First-principles data

trigonal Ca1 Cu2 S2 (P-3m1), Se_S center, site fraction 1/18
functional: HISS+SOC
calculated largest spacing between adjacent energy levels near the Fermi level: 2.945 eV
calculated energy separation between the highest filled and lowest empty states: 2.945 eV

orthorhombic Ge1 Hf1 Ni1 (100) (Pnma), thickness t = 9.7 Å
functional: r2SCAN+rVV10
DOS near E_F (about ±0.2 eV): 0.506 states/eV per atom

cubic Ra2 Sn1 (111) (Fm-3m), thickness t = 4.9 Å
functional: WC
DOS near E_F (about ±0.2 eV): 0.918 states/eV per atom

orthorhombic Li2 S1 (010) (Pnma), thickness t = 5.6 Å
functional: PBEsol
surface energy γ: 0.64 J m⁻²

Al3 Zr2, film with its surfaces parallel to the (110) planes, ~9 Å thick ({210} of the parent cubic lattice), outermost Al replaced by Ga
functional: HSE06
work function Φ: 3.65 eV

MgRuIrSn (F-43m), neutral Ru vacancy, 32-atom cell
functional: PBEsol
DOS near E_F (about ±0.4 eV): 0.529 states/eV per atom

monoclinic ordered Cd0.25Hg0.25Zn0.5S (Pm), neutral Va_S center (next to 1 Cd, 2 Hg and 1 Zn), pure-element reservoirs, 32-atom supercell
functional: r2SCAN+SOC
remark: doubtful: it includes the strain energy of another functional's geometry
E_f: 1.42 eV

orthorhombic K1 P1 (P212121), Te_P center (6-fold site), site fraction 1/16
functional: HSE06
remark: doubtful: a label or description may not fit the structure that was computed
average distance from the dopant site to its 2 nearest neighbors: 2.955 Å